Crystal  Symmetry  System  Method  Remark  Surface energy [J/m2]
Ti$_4$CP$_2$N (11$\bar{2}$0)  P$\bar{3}$m1, trigonal  7.8 Å thick layer  HSEsol  doubtful: it includes the strain energy of another functional's geometry  2.45
Ru$_3$CuAl$_2$ (10$\bar{1}$0)  P$\bar{3}$m1, trigonal  7.3 Å thick layer  rev-vdW-DF2  doubtful: it includes the strain energy of another functional's geometry  2.33
Mg2CuAs2O8  P-1  (001) surface, 12.4 Å film  PBEsol  -  0.45
BaBePH (11$\bar{2}$0)  P3m1, trigonal  9.9 Å thick layer  HSE06  -  0.54
Ca$_3$Pt$_2$Au (100)  Cmmm, orthorhombic  9.8 Å thick layer  PBEsol  -  0.72
MgTe  Pmmn  (010) surface, 7.0 Å film  HSE06  -  0.27
Fe3As  P63/mmc  (0001) surface, 8.4 Å film  HSE06  doubtful: it includes the strain energy of another functional's geometry  1.13
ScAgTe$_2$ (11$\bar{2}$0)  P$\bar{3}$m1, trigonal  10.4 Å thick layer  SOGGA  doubtful: it includes the strain energy of another functional's geometry  0.60
BaSiTe$_3$ (001)  P$\bar{1}$, triclinic  7.9 Å thick layer  r2SCAN  -  0.22
Rb$_3$RhH$_6$ (110)  Fm$\bar{3}$m, cubic  6.1 Å thick layer  r2SCAN+rVV10  doubtful: it includes the strain energy of another functional's geometry  0.40
LaAuAsH (11$\bar{2}$0)  P3m1, trigonal  8.7 Å thick layer  PET-OMat-S (machine-learned potential)  -  0.63
Ta$_3$Mo$_2$Fe (110)  P4/mmm, tetragonal  6.7 Å thick layer  r2SCAN  doubtful  2.86
CoCu$_2$Al$_2$ (110)  I4mm, tetragonal  6.3 Å thick layer  HISS  doubtful: it includes the strain energy of another functional's geometry  1.08
TaNbIn  I4mm  (100) surface, 6.9 Å film  r2SCAN  -  2.30
Y$_3$Zn$_2$Si$_4$ (110)  C2/m, monoclinic  11.3 Å thick layer  HSE06  doubtful: it includes the strain energy of another functional's geometry  1.27
BaFeP (100)  P4/nmm, tetragonal  5.7 Å thick layer  HSE06  doubtful: it includes the strain energy of another functional's geometry  0.18